First-principles data

CuBa2O3 (Immm, No. 71) was studied in GGA-PBEsol, where its ρ equals 6.35 g cm⁻³ and its N(EF) equals 0.23 per eV per atom. CrCo2Br6 (Pnnm, No. 58) was studied in r²SCAN+U+rVV10, where its ρ equals 4.89 g cm⁻³ and its energy above the lowest-energy combination of other phases equals 61 meV atom⁻¹. GaDy3O6 (Cmc21, No. 36) was studied in GGA-PBE, where its ρ equals 8.01 g cm⁻³ and its energy above the lowest-energy combination of other phases equals 0 meV atom⁻¹. NH4PCl4 (C2/m, No. 12) was studied in r²SCAN+D4, where its ρ equals 1.72 g cm⁻³ and its energy above the lowest-energy combination of other phases equals 57 meV atom⁻¹. Nb3Cr2Na5O10 (P-6m2, No. 187) was studied in r²SCAN, where its ρ equals 5.08 g cm⁻³, its energy above the lowest-energy combination of other phases equals 45 meV atom⁻¹ and its cohesive energy of the solid equals 5.35 eV per atom. AgNa3O (Pm-3m, No. 221) was studied in r²SCAN, where its ρ equals 3.30 g cm⁻³, its energy above the lowest-energy combination of other phases equals 117 meV atom⁻¹ and its cohesive energy of the solid equals 2.51 eV per atom. Within r²SCAN+U, MoNiKF6 (F-43m, No. 216) is found to have a ρ of 3.82 g cm⁻³ and an energy above the lowest-energy combination of other phases of 29 meV atom⁻¹. nickel pyrovanadate (C2/m, No. 12) was studied in r²SCAN+U, where its ρ equals 4.24 g cm⁻³ and its energy above the lowest-energy combination of other phases equals 51 meV atom⁻¹. Within r²SCAN, Au2LuGd (Fm-3m, No. 225) is found to have a ρ of 13.34 g cm⁻³, an energy above the lowest-energy combination of other phases of 41 meV atom⁻¹, a cohesive energy of the solid of 4.67 eV per atom and a N(EF) of 0.51 per eV per atom. Tb3LaO6 (R3, No. 146) was studied in r²SCAN, where its ρ equals 7.68 g cm⁻³. ScSr2KSe4 (C2/m, No. 12) was studied in r²SCAN, where its ρ equals 4.26 g cm⁻³, its energy above the lowest-energy combination of other phases equals 98 meV atom⁻¹ and its cohesive energy of the solid equals 4.35 eV per atom. RbNb3O4F2 (C2) was studied in r²SCAN, where its ρ equals 4.81 g cm⁻³, its energy above the lowest-energy combination of other phases equals 99 meV atom⁻¹ and its cohesive energy of the solid equals 5.98 eV per atom. ScNaP2Se6 (R3, No. 146) was studied in r²SCAN, where its ρ equals 3.74 g cm⁻³, its energy above the lowest-energy combination of other phases equals -58 meV atom⁻¹ and its cohesive energy of the solid equals 3.55 eV per atom. Within r²SCAN+U, V3F8 (C2/m, No. 12) is found to have a ρ of 3.58 g cm⁻³ and an energy above the lowest-energy combination of other phases of 25 meV atom⁻¹. HgAgTlTe2 (I-4m2, No. 119) was studied in r²SCAN+rVV10, where its ρ equals 8.70 g cm⁻³, its energy above the lowest-energy combination of other phases equals 49 meV atom⁻¹ and its cohesive energy of the solid equals 2.42 eV per atom. PbGeF6 (R-3, No. 148) was studied in r²SCAN, where its ρ equals 6.50 g cm⁻³, its energy above the lowest-energy combination of other phases equals -79 meV atom⁻¹ and its cohesive energy of the solid equals 4.18 eV per atom.